Calculated properties

- RbCuTe (P4/nmm): MACE-MPA-0+D3(BJ) (machine-learned potential) heat of formation -0.5 eV per atom
- HfTaNbC3 (No. 156), substitutional Na impurity at the Hf site (Na_Hf), on 1 of 4 sublattice sites: PBE DOS within ~0.4 eV of EF 0.267 states/eV per atom
- LaAsTe (010) surface (No. 62), 8.3 Å thick layer: PBEsol+D3 electron affinity (EA) 3.4 eV
- ScIn2GaO6 (No. 146): WC heat of formation -2.2 eV per atom
- InAs, (110)-oriented film, ~9 Å thick, outermost As replaced by P: PBE+D3(BJ) ionisation energy 5.1 eV
- Ga3AlN2As2 (No. 35), neutral N vacancy (V_N), 32-atom simulation cell, with respect to the elemental phases: PET-OMAD-S (machine-learned potential) formation enthalpy 1.8 eV
- CoC2N2S2 (C2/m): HSEsol net spin moment 0.1 μ_B/atom
- Ga2Al3As5 (Cm), (11-20) surface, 6.0 Å film: r2SCAN surface energy 0.9 J/m2
- AlZn (Pmma): SevenNet-0 (machine-learned potential) alloy formation energy referenced to the P63/mmc phases of aluminum and zinc 25.31 meV atom⁻¹
- LiAgCl2 (C2/m), Cd substituting for Li, 1 in 8: r2SCAN (remark: doubtful: it includes the strain energy of another functional's geometry) substitution energy E_sub 3.5 eV
- InGaS2 (R3m), sheet, 2 layers: r2SCAN+rVV10 (remark: doubtful) ionisation energy 6.6 eV
- LaCuSb2 (100) surface (No. 129), 6.5 Å thick layer: PBEsol DOS within ~0.2 eV of EF 0.474 states/eV per atom
- BaCo2As2 (I4/mmm), (101) surface, 11.0 Å film: PBE DOS within ~0.2 eV of EF 0.808 states/eV per atom
- InGaAsSb (11-20) surface (No. 160), 6.4 Å thick layer: RPBE (remark: doubtful: the gap is so narrow that the bands may be crossed or inverted) computed lowest direct bandgap 0.349 eV
- 1T-SnSe2 (No. 164), 2D slab, thickness of 5 layers: HSE06@PBE ionisation energy 6.2 eV
- HfWN2 (No. 187): r2SCAN heat of formation -1.0 eV per atom